First-principles data

With GFN1-xTB (tight binding), we obtain for a sheet of MoWS4 (remark: doubtful: the cell and its end members may not have kept one structure) a mixing energy relative to isostructural MoS2 and WS2 sheets of -4.236 meV per atom.